DFT results

1. TaNbI₆Br₂ [C2], -1.5% uniaxial deformation along [010]: HSE06+D3 effective mass of electrons 1.47 m_0